| Crystal | Symmetry | System | Method | Remark | Axial component of the ⁴⁷Ti hyperfine tensor, (A∥ − a$_{iso}$)/2 [MHz] |
|---|---|---|---|---|---|
| MgO | Fm-3m | B on Mg's site next to Ti on Mg's site, charge -1, spin 1, about Cs symmetry, nucleus: Ti with 6 O at 2.08 to 2.28 Å and 1 B at 2.17 Å, part of the defect and with the most spin | HSE06 | transition-metal guests' couplings missed their lab check; the orbital term is left out, and may be large | -5.68 |
| rutile (TiO$_{2}$) | - | W replacing Ti, charge 0, spin 1, about Cs symmetry, nucleus: Ti with 6 O at 1.93 to 2.00 Å, 3.56 Å from the atom with the most spin | PBEsol on HSE06 geometries | hardly checked against measurements for such a metal; the orbital term is left out, and may be large | 0.30 |
| m-HfO$_{2}$ | - | Ti–Sn defect pair (Ti$_{Hf}$–Sn$_{Hf}$), charge -1, spin 1/2, about C1 symmetry, nucleus: Ti with 7 O at 2.02 to 2.28 Å, part of the defect and with the most spin | DD-PBE0 on HSE06 geometries | transition-metal guests' couplings missed their lab check; the orbital term is left out, and may be large | -17.7 |